[hybrid DFT (HSE06)] ferroelectric orthorhombic HfO2, Sc_Hf, charge +1, spin 1, about C1 symmetry, nucleus: Sc with 7 O at 2.08 to 2.28 Å, part of the defect, 2.15 Å from the atom with the most spin (remark: not checked against measurements; a lower, rearranged state exists; the electron may be partly the host's own; the sign means little, as η is near 1): eQV_zz/h at the ⁴⁵Sc nucleus = -14.6 MHz, EFG asymmetry parameter η = 0.95